Calculated properties

At the r2SCAN level, monoclinic Ti-Mo-In compound Ti6MoIn5 (C2/m) shows a 5p-projected electron count per In site in the occupied bands of 2.5 and an occupied In 5p band center relative to the Fermi level of -2.98 eV.
At the r²SCAN+rVV10 level, Sn2I3Br (P-3m1) shows a 5s-projected electron count per Sn site in the occupied bands of 2.0, an occupied Sn 5s band center relative to the valence band maximum of -5.42 eV, a 5p-projected electron count per Sn site in the occupied bands of 1.6, a 5p-projected electron count per I site in the occupied bands of 5.2, an occupied I 5p band center relative to the valence band maximum of -2.15 eV and a 4p-projected electron count per Br site in the occupied bands of 5.4.
According to r2SCAN, tetragonal Na7O2Br3 (I4/mmm) has a 2p-projected electron count per O site in the occupied bands of 5.4, an occupied O 2p band center relative to the valence band maximum of -0.27 eV, a 4p-projected electron count per Br site in the occupied bands of 5.7 and an occupied Br 4p band center relative to the valence band maximum of -3.13 eV.
At the r2SCAN level, orthorhombic lanthanum rhodium silicide (LaRhSi2) (Cmcm) shows a 5d-projected electron count per La site in the occupied bands of 2.2, an occupied La 5d band center relative to the Fermi level of -2.57 eV, a 4f-projected electron count per La site in the occupied bands of 0.2, an occupied La 4f band center relative to the Fermi level of -1.85 eV, a 4d-projected electron count per Rh site in the occupied bands of 8.4 and an occupied Rh 4d band center relative to the Fermi level of -3.00 eV.